Calculated properties

With DFT-HSE06, we obtain for Au on Y's site in YAl3N4 (space group Cm) (an ordered alloy) a nearest-neighbor Au-N distance (charge state +2) of 2.01 Å, an Au displacement from the ideal lattice site, charge state +2 of 0.90 Å, a nearest-neighbor Au-N distance (charge state 0) of 2.10 Å, an Au displacement from the ideal lattice site, charge state 0 of 0.18 Å, a nearest-neighbor Au-N distance (charge state -1) of 2.08 Å and an Au displacement from the ideal lattice site, charge state -1 of 0.44 Å.
Calculations on Hf diffusion along the Σ7 (21-30)[0001] symmetric tilt grain boundary in hcp Ru with DFT-PBEsol (remark: the same calculation in r2SCAN missed its lab check) yield a segregation energy relative to the most stable site in bulk Ru (negative = favourable) of -2.04 eV.
Calculations on an O atom (bonded to 2 Ga and 1 Zn; 3.28 Å from the defect) at an O vacancy (charge 0; the missing O was bonded to 1 In, 2 Ga and 1 Zn; nearest metals In at 1.6 Å, Ga at 1.7 Å, Ga at 2.3 Å, Zn at 2.8 Å and Ga at 3.4 Å) in amorphous mixed oxide of indium, gallium and zinc in the atomic proportions 2:3:1 with LAK on r2SCAN geometries (remark: such values missed their lab check; a learned potential made the glass) yield a ¹⁷O QCC (C_Q) of 5.19 MHz.
Calculations on a surface O atom (bonded to 2 H and 2 La; donating 2 H bonds to O; 0.3 Å above the adsorbate-free surface's top heavy atom) beside intact adsorbed hexafluoroacetylacetone (enol) on (0001)-oriented hexagonal La2O3 with a hydroxylated surface carrying 10.0 OH sites per nm² (coverage 0.83 per nm²) with HSE06 ΔSCF on r2SCAN+rVV10 geometries (remark: its lab check passed, but had no case like this; one of several forms of this termination; the surface is metastable, as it has a lower form; a bond of the surface opens; a little less sure, as it converged slowly) yield an EB(O 1s) (adsorbate-free surface E_vac = 0, calibrated to one experimental line) of 536.58 eV.
With DFT-r2SCAN, we obtain for an O atom (bonded to 3 Ga at 1.82 to 1.98 Å) (the higher in coupling of 2 such) in amorphous GaZnO_x (Ga/Zn = 5/1) (defect-free, quenched sample 6) (remark: such values missed their lab check; a learned potential made the glass) a ¹⁷O QCC (C_Q) of 5.81 MHz and an asymmetry parameter η of the electric field gradient tensor of 0.06.
Calculations on a Ti substitutional on Hf paired with a Si substitutional on Hf in monoclinic hafnia (charge +1, spin 1/2, about C1 symmetry, nucleus: O with 3 Hf at 2.04 to 2.14 Å, 4.8 Å from the atom with the most spin) with DFT-HSE06 (remark: a lower, rearranged state exists) yield a ¹⁷O isotropic hyperfine coupling constant of -4.93 MHz, an anisotropic ¹⁷O hyperfine coupling constant b (A∥ = a + 2b) of -4.43 MHz, a CQ(¹⁷O) of 0.66 MHz, a ηQ of 0.80, a net unpaired spin inside the atomic Voronoi polyhedron of 0.025 electrons and a s contribution to the site's PAW-sphere spin magnetisation of 0.001 electrons.
With DFT-HSE06, we obtain for the monoclinic P21/c phase of Hf0.5Zr0.5O2 with 3.12 cat.% Sr, a compensating O-vacancy site fraction of 1.56% and an uncompensated one of 3.12% (stress-free, one quasi-random Zr16Hf15SrO61 cell) (remark: not checked against measurements) an εr^S (static, mean) of 18.5, a tr(ε∞)/3 of 4.73, a lowest principal static κ at fixed strain of 15.6, an intermediate principal static κ at fixed strain of 19.2 and a greatest principal value of the static relative permittivity tensor at zero strain change of 20.6.
Calculations on an O atom (bonded to 1 Al at 1.76 Å, 1 Hf at 2.09 Å and 1 Zr at 2.12 Å; 5.1 Å from the defect's centre; 0.1 Å into the orthorhombic Hf0.5Zr0.5O2 from the interface) at interstitial O (charge 0; 4.1 Å into the amorphous Al2O3 from the interface) in a stack of o-phase Hf0.5Zr0.5O2(100) on an amorphous Al2O3 layer with r2SCAN ΔSCF on HSE06 geometries (remark: atoms' shifts narrowly missed their lab check; one small model of the interface; the alloy is an ordered stand-in; a lower structure may be missing) yield an O 1s BE shift vs. the same atom without the defect of 0.02 eV.
Calculations on random substitution of tantalum by zinc in tantalum metal (Ta) (space group Im-3m) (6.0 per 100 lattice sites, atoms at rest, averaged over directions) with r2SCAN + Kubo-Greenwood on PBEsol geometries yield a residual resistivity ρ0 of 30.7 μΩ cm and a residual resistivity per unit defect concentration of 5.1 μΩ cm per % of sites.
Calculations on a single In adatom at a densely packed step edge of Ir(100) with transition-state theory on RPBE with r2SCAN+rVV10's prefactor (remark: the same calculation in r2SCAN+rVV10 missed its lab check on barriers) yield a hop frequency per pathway along the bottom of the step at 25 °C of 2.4e+06 s⁻¹, a hop frequency per pathway along the bottom of the step at 100 °C of 4e+07 s⁻¹, a hop frequency per pathway along the bottom of the step at 250 °C of 9.9e+08 s⁻¹ and a hop frequency per pathway along the bottom of the step at 400 °C of 5.8e+09 s⁻¹.
With harmonic transition-state theory on rev-vdW-DF2, we obtain for the reaction Rh(cyclo[CH2CHCHCHCHCH])(MeCp)* → Rh(MeCp)* + cyclo[CH2CHCHCHCHCH]* on Rh(111) (remark: this method missed its lab check on barriers; an adsorbate's ring lies on the surface, and has nearly left its metal; the barrier may be too low, as DFT didn't follow the whole path; the barrier may be far too high, as the path may not begin at the reactant's lowest pose) a 200 °C forward rate constant, log10(k/s⁻¹) of 6.3, a 300 °C forward rate constant, log10(k/s⁻¹) of 7.5 and a 400 °C forward rate constant, log10(k/s⁻¹) of 8.3.
With HSE06 on r2SCAN geometries, we obtain for an O atom (bonded to 3 In and 1 Ga at 1.93 to 2.22 Å) in amorphous mixed oxide of indium, gallium and zinc in the atomic proportions 2:1:1 (defect-free, quenched sample 8) (remark: such values missed their lab check; a learned potential made the glass) a ¹⁷O QCC (C_Q) of -2.06 MHz.
With harmonic transition-state theory on r2SCAN+rVV10//rev-vdW-DF2, we obtain for the reaction Ru(EtCp)2* → Ru(cyclo[C(CHCH3)CHCHCHCH])(EtCp)* + H* on Al-terminated RuAl(100) precovered with 1.2 (EtCp) per nm² (1.61 nm² cell) (remark: the same calculation in rev-vdW-DF2 missed its lab check on clean surfaces' barriers; the layer rearranges into a higher form than its reference, and a lower one may exist; the search may have missed a lower arrangement of the layer; may be too fast, as any rise to the separated fragments isn't counted) a 200 °C forward rate constant, log10(k/s⁻¹) of -4.4, a 300 °C forward rate constant, log10(k/s⁻¹) of -1.5, a 400 °C forward rate constant, log10(k/s⁻¹) of 0.6 and a common logarithm of the reaction probability per surface collision from the gas phase at 300 °C, layer blocking not included of -13.4.
Calculations on *AlH(CH3)2 decomposition to *AlH(CH3) + *CH3 over the Al-terminated (110) facet of Al3Ta already covered by 17.9 Ta adatoms per nm² (1.4 nm² cell) with r2SCAN+rVV10//rev-vdW-DF2 (remark: the same calculation in rev-vdW-DF2 missed its lab check on clean surfaces' barriers; an adsorbed state may be short-lived; the barrier may be too high, as the path starts above the reactants' lowest state; further bonds break past the saddle) yield a reverse activation barrier from the separately adsorbed products of 0.98 eV.
Calculations on a Mo substitutional on Ti in antiferrodistortive STO (net spin 2 μB at charge 0 and 3 μB at charge -1) with DD-r2SCAN (remark: depends on the cell's size; may include a distortion of the host itself) yield a ΔQ (0/-1) of 1.66 amu^½ Å and a peak atomic displacement for the 0/-1 charge-state pair of 0.09 Å.
Calculations on the ligand transfer F* + SiHCl(CH3)2 → Cl* + SiHF(CH3)2, which hands Cl to a top Y atom (originally bonded to 3 O and 3 F) on F-covered bixbyite Y2O3(111) with 3.1 F atoms per nm² (1.94 nm² cell) with transition-state theory on r2SCAN+rVV10 (remark: this method missed its lab check on barriers) yield a log10(rate/s⁻¹) per free site, from the gas at 1 Torr and 150 °C of -4.6, a log10(rate/s⁻¹) per free site, from the gas at 1 Torr and 250 °C of -3.6 and a log10(rate/s⁻¹) per free site, from the gas at 1 Torr and 350 °C of -2.9.
Calculations on Ag at an Zr site in a-ZrB2 (mean over sites) with DFT-r2SCAN (remark: not checked against measurements; a learned potential made the glass; some hops end in hardly any well; sites were chosen for an easy hop of the host's atom) yield a jump barrier into an adjacent zirconium vacancy of 0.36 eV.
With harmonic transition-state theory on optB88-vdW//rev-vdW-DF2, we obtain for the reaction CN* → C* + N* on Mo(321) precovered with 9.0 C per nm² (1.11 nm² cell) (remark: the same calculation in rev-vdW-DF2 missed its lab check on clean surfaces' barriers; the surface itself rearranges; the search may have missed a lower arrangement of the layer; may include a further rebuilding of the surface) a 200 °C forward rate constant, log10(k/s⁻¹) of -2.4, a 300 °C forward rate constant, log10(k/s⁻¹) of 0.3, a 400 °C forward rate constant, log10(k/s⁻¹) of 2.2 and a lg(k_rev/s⁻¹) at 300 °C, site-normalised, unit coverages of -4.2.
Calculations on an Al substitutional on Zn in zincblende zinc(II) selenide (space group F-43m) (charge +1, no free-carrier scattering, 1e20 defects/cm³) with PBEsol (partly with r2SCAN force constants) + T-matrix and Boltzmann transport (remark: the same calculation in r2SCAN missed its lab check on dopants that give free carriers) yield an average phonon-defect relaxation rate 1/τ at 0.5 THz, mass mismatch only of 0.0068 ns⁻¹, an average phonon-defect relaxation rate 1/τ at 1 THz, mass mismatch only of 0.14 ns⁻¹, an average phonon-defect relaxation rate 1/τ at 1.5 THz, mass mismatch only of 1.3 ns⁻¹, an average phonon-defect relaxation rate 1/τ at 2 THz, mass mismatch only of 9.1 ns⁻¹ and an average phonon-defect relaxation rate 1/τ at 3 THz, mass mismatch only of 33 ns⁻¹.
Calculations on B on Si's site next to O on N's site in Si2N2O (space group Cmc21) (charge +1, spin 1/2, about C1 symmetry, nucleus: O with 2 Si at 1.61 to 1.66 Å, 2.73 Å from the atom with the most spin) with PBEsol on HSE06 geometries yield a ¹⁷O isotropic hyperfine coupling constant of -4.47 MHz, an anisotropic ¹⁷O hyperfine coupling constant b (A∥ = a + 2b) of -4.50 MHz, a CQ(¹⁷O) of -4.94 MHz and a net unpaired spin inside the atomic Voronoi polyhedron of 0.025 electrons.
With r2SCAN+rVV10, we obtain for a short-circuited Pt(111)/wurtzite Al0.67Sc0.33N(0001)/Pt(111) capacitor (8 cation planes thick, ordered alloy with zigzag chains of the rarer cation, fcc Pt strained to fit the film, abrupt single-domain model, with 1 N removed and 1 O added for each outermost cation at its top interface, polarized away from the top interface, planes counted from the interface that the polarization points away from) (remark: not checked against measurements) a layer-projected DOS at the Fermi energy, cation layer 1 of 0.018 per eV per cation, a layer-projected DOS at the Fermi energy, cation layer 2 of 0.0015 per eV per cation, a layer-projected DOS at the Fermi energy, cation layer 3 of 0.00026 per eV per cation, a layer-projected DOS at the Fermi energy, cation layer 4 of 5.2e-05 per eV per cation, a layer-projected DOS at the Fermi energy, cation layer 5 of 0.00031 per eV per cation and a layer-projected DOS at the Fermi energy, cation layer 6 of 0.00071 per eV per cation.
With DD-r2SCAN, we obtain for a substitutional Te dopant paired with a substitutional S dopant in c-silicon (net spin 0 μB at charge +2 and 1 μB at charge +1) (remark: such barriers missed their lab check, and real ones can be far lower) a Marcus barrier height for electron trapping at the defect with charge +2 of 1.30 eV.
Calculations on the fourth transition state in the aqueous oxidation of the Si-P bond of SiH2(OH)-PH2 (a cluster model of phosphorus-doped silicon) by H2SO5 (3 further explicit waters, etchant at 1 mol/L, its parts already together, multistep oxidation; at this point: Si-P breaks) with ωB97M-V/SMD//B3LYP-D4 yield a Wiberg bond index (WBI) for the Si-P bond to the departing group of 0.29, an IAO partial charge of the central Si of 1.27 e and an IAO charge q(P) of the leaving atom of 0.66 e.
With r2SCAN+rVV10, we obtain for silver (111) surface, bare before adsorption, with 1.2 × 10¹⁴ O atoms/cm² adsorbed (0.86 nm² cell) a ⟨q_Bader⟩ before modification, surface Ag sites taking up 1 added O of -0.02 e, an avg. Bader partial charge, surface Ag carrying 1 added O, after modification of 0.21 e, a mean Ag–Ag back-bond length before modification, for back bonds that stay intact, surface Ag bonded to 1 of the added O of 2.881 Å and a mean Ag–Ag back-bond length after modification, intact back bonds of surface Ag bonded to 1 added O of 2.923 Å.
Calculations on Co(CH2CHCH) adsorbed on Co/Si-terminated CoSi2(110) with rev-vdW-DF2 (remark: this method missed its lab check; some starts fell apart, so it may be short-lived) yield a ΔEf (vs. Co(s), CH4(g), H2(g)) of 1.79 eV.
Calculations on an isolated slab with 8 metal-atom layers built from bulk ferroelectric Pca21 Hf0.5Zr0.5O2 in the (001) orientation (polar axis c, Hf and Zr in alternate planes, with 1 × (OH⁻ added on the positive face and H⁺ added on the negative face) per 26 Å² cell) with r2SCAN on r2SCAN+rVV10 geometries (remark: not checked against measurements; rough, as the bare film leaves this phase) yield an E_ads per charge pair put on the faces of the bare film by taking up H2O (negative if favourable) of -0.593 eV.
Calculations on a surface O atom (bonded to 3 In, and to Si of the adsorbate; 0.2 Å above the adsorbate-free surface's top heavy atom) beside reacted SiF4 (split into F3Si (on O) and F (on In)) on clean bixbyite In2O3(111) surface (coverage 0.56 per nm²) with HSE06 ΔSCF on r2SCAN+rVV10 geometries (remark: its lab check passed, but had no case like this; other products may be lower) yield an EB(O 1s) (adsorbate-free surface E_vac = 0, calibrated to one experimental line) of 536.75 eV and an O 1s binding energy shift relative to the substrate peak of 1.85 eV.
Calculations on a surface Ti atom (bonded to 10 Si, and to C of the adsorbate; 2.1 Å below the adsorbate-free surface's top heavy atom) beside reacted CF (split into C (on Si and Ti) and F (on Ti)) on pristine (001) facet of C54-type TiSi2 (coverage 0.64 per nm²) with r2SCAN on r2SCAN+rVV10 geometries (remark: the thin slab distorts; the surface is metastable, as it has a lower form; other products may be lower) yield an atoms-in-molecules (AIM) charge on Ti in the ground state of 1.28 e and a QTAIM charge of Ti in the presence of the core hole, including the hole's charge of 0.87 e.
With binary-encounter-Bethe (BEB) theory on Hartree-Fock orbitals with an ωB97M-V threshold, we obtain for gaseous SeH(NCO) (name: hydrido(isocyanato)selenium) (remark: this method missed its lab check) a maximum total electron-impact ionization cross section of 8.14 Å².
With DFT-r2SCAN, we obtain for Sb dopant on the As sublattice at the Ga-core Lomer dislocation (pure edge) in gallium(III) arsenide (GaAs) (space group F-43m) (Burgers vector 1/2⟨110⟩, line along ⟨110⟩, glide plane (001), core structure: 5/7 ring, one defect per 16.0 Å of line) (remark: this method missed its lab check in Si; the crystal between the cell's cores is strongly sheared) a defect–dislocation binding energy at EF = EV + 0.24 eV, positive for attraction of 0.76 eV and a defect–dislocation binding energy at EF = EV + 0.37 eV, positive for attraction of 0.76 eV.
Calculations on a Mg substitutional on Ga paired with a B substitutional on Ga in wurtzite gallium(III) nitride (space group P63mc) (in its lowest form at each charge) with DFT-HSE06 (remark: not checked against measurements) yield a hydrostatic strain-induced shift in formation energy for charge state q = 0 at ΔV/V = -1.5% of -72 meV, a hydrostatic strain-induced shift in formation energy for charge state q = 0 at ΔV/V = +1.5% of 61 meV, a change in defect formation energy at -2% biaxial strain in the (001) plane for charge state 0 of -62 meV, a change in defect formation energy at +2% biaxial strain in the (001) plane for charge state 0 of -55 meV, a formation enthalpy change of the defect in charge state 0 with uniaxial loading along [100] to -1% strain, preferred orientation of -42 meV and a formation enthalpy change of the defect in charge state 0 with uniaxial loading along [100] to +1% strain, preferred orientation of -32 meV.
Calculations on Sr,Ta-codoped polar orthorhombic Hf0.5Zr0.5O2 (Pca2₁) with 6.25% Sr and 12.5% Ta on the cation sites (stress-free, one quasi-random Hf13Zr13Ta4Sr2O64 cell) with r2SCAN+rVV10 yield an effective coordination number of strontium of 6.9, a d_mean(Sr), bond length of 2.394 Å, an effective coordination number of oxygen of 3.2 and a d_mean(O), bond length of 2.125 Å.